1. interstitial oxygen in low-density amorphous InGaZnO4 (4.75 g/cm³), site forming a peroxide in charge state 0, one O bonded to Ga (1.89 Å) and In (2.15 Å), the other to Zn (2.05 Å) and In (2.22 Å): HSE06 (relaxed in HSE06) (remark: a learned potential made the glass; not checked against measurements, and a related check on crystals missed; one site in one model; includes a lasting rearrangement of the glass; a lower form of another sort isn't counted) (0/-) thermodynamic transition level below the conduction band edge 0.78 eV, (-/2-) thermodynamic transition level below the conduction band edge 1.78 eV, (0/-) thermodynamic transition level above the valence band edge 1.85 eV, (-/2-) thermodynamic transition level above the valence band edge 0.85 eV